Formula & Space group & System & Method & Remark & Interaction energy of the pair (negative for attraction) [eV] \\
\hline
Zn$_2$Tl$_{12}$Ba$_7$S$_{14}$ & #1 & distant pair & HSE06 & doubtful: it includes the strain energy of another functional's geometry & -0.562 \\
Nb$_2$HgTl$_5$S$_8$ & #5 & pair in the close arrangement & PET-OMat-S (machine-learned potential) & - & -0.164 \\
Au$_2$Pd$_{25}$Nb$_9$ & #5 & distant pair & r2SCAN & doubtful: the reference from which the result counts may be unsound & 0.078 \\
Al$_4$PbTi$_{11}$O$_2$ & #6 & distant pair & r2SCAN+rVV10 & doubtful: it includes the strain energy of another functional's geometry & -0.407 \\